Calculated properties

| Formula | Space group | Case | Functional | Result | measured |
|---|---|---|---|---|---|
| Sc5Ga3N8 | C222 | - | PET-OMat-S (machine-learned potential) | elastic Debye temperature 714.1 K | - |
| Nb₂MoNi | P4/mmm, #123 | - | SCAN+rVV10 | calculated band gap 0.00 eV | - |
| URhAl | P-62m, #189 | - | HISS | density of states within about 0.2 eV of the Fermi level 0.434 states/eV per atom; spin polarisation near the Fermi level 11.92 %; largest spin moment on one atom 1.982 μB | ordered moment = 0.94 μB (ZrNiAl type, for U, polarized neutron diffraction) |
| MoSnSe₄ | Imm2, #44 | at the lattice parameters of ZrSnSe₄ | HSE06 | calculated band gap 0.39 eV | - |